| Crystal | System | Functional | Remark | Passivation reaction energy at the midgap Fermi level of amorphous InGaZnO₄, chemical potential set by H₂ molecules (negative if exothermic) [eV] |
|---|---|---|---|---|
| Ga vacancy with added H near the interface of amorphous SiO2 on amorphous InGaZnO4 (model 2) | d_int = 2.4 Å (in a-InGaZnO₄, from interface #1) | HSE06 hybrid DFT | one site in one model; includes a wider rearrangement of the stack; not checked against measurements | -1.98 |
| Ti on Ga's site with added H near the interface of amorphous Al2O3 on amorphous InGaZnO4 | 2.2 Å into the amorphous InGaZnO4 from interface 1 | HSE06 hybrid DFT | one site in one model; not checked against measurements | -1.91 |